Calculated properties

At the rev-vdW-DF2 level, ordered PdSe1.5S0.5 (P21) (under uniaxial strain of +1% in the [010] direction) shows a longest S bond length in the first coordination shell of 2.390 Å and a mean ε_trans of -0.591 %.
According to DFT-PBEsol, silver chromium disulfide (C2/m) (biaxially strained by -2.4% in the (001) plane) has a longest S bond length in the first coordination shell of 2.342 Å.
At the DFT-PBE level, orthorhombic iron disulfide shows a longest S bond length in the first coordination shell of 2.263 Å.
According to rev-vdW-DF2, ordered GeS0.5Se0.5 (Pmc21) (biaxially strained by +1.5% in the (001) plane) has a longest S bond length in the first coordination shell of 2.506 Å and a strain along the (001) plane normal of -0.630 %.
According to r²SCAN+D3(BJ), ordered W0.5Mo0.5SSe (Cm) (biaxially strained by +1.5% in the (100) plane) has a longest S bond length in the first coordination shell of 2.426 Å and a strain along the (100) plane normal of -0.857 %.
According to PBE+D3(BJ), NbW3S2Se6 (Cm) (+1.6% biaxial strain in the (001) plane) has a longest S bond length in the first coordination shell of 2.452 Å and a strain along the (001) plane normal of -0.626 %.
At the PBE+D3(BJ) level, SnHfS3Se (Cm) (biaxially strained by -1% in the (001) plane) shows a longest S bond length in the first coordination shell of 2.673 Å and a strain along the (001) plane normal of 0.535 %.
At the PBE+D3(BJ) level, ZrPtS4 (P2/m) (-1% biaxial strain in the (100) plane) shows a longest S bond length in the first coordination shell of 2.546 Å and a strain along the (100) plane normal of 0.823 %.
At the PBE+D3(BJ) level, ordered HfS0.5SeTe0.5 (Cm) (under uniaxial strain of +2.4% in the [001] direction) shows a longest S bond length in the first coordination shell of 2.571 Å and a mean ε_trans of -0.451 %.
According to DFT (r2SCAN), CuNaH2S2 (Pccm) (biaxially strained by +0.5% in the (010) plane) has a longest S bond length in the first coordination shell of 1.353 Å.
According to PBE+D3(BJ), W3MoS8 (Imm2) (-1% uniaxial strain along [100]) has a longest S bond length in the first coordination shell of 2.410 Å and a mean ε_trans of 0.169 %.
At the DFT-PBEsol level, PtPd3Se4S4 (P-1) (biaxially strained by +3% in the (001) plane) shows a longest S bond length in the first coordination shell of 2.434 Å and a strain along the (001) plane normal of -8.441 %.